Simulation summary

With r2SCAN meta-GGA, we obtain for the KZn(HPO₄)(H₂PO₄)·H₂O(001) surface [No. 2] (outermost layer H, subsurface H₂O₂, from the bulk band edges) a VBM depth below vacuum of 7.25 eV.

Calculations on a Ge dopant on a P site (Ge_P) in Ca1 P1 [No. 189] (site 4h at 1/3 2/3 0.2, in the growth that favours it most) with r2SCAN with HSE06 band edges yield a formation energy with the Fermi level at midgap of 1.11 eV.

Calculations on a Se vacancy (V_Se) in S1 Se1 W1 [No. 164] with DD-RSH-CAM yield an ε(0/1-) − E_v of 1.15 eV and an E_c − ε(0/1-) of 0.25 eV.

Calculations on a small hole polaron in Al3 Ga1 N4 [No. 8] with r2SCAN meta-GGA (remark: no self-trapped carrier was found) yield a self-trapping energy E_ST of 0.00 eV.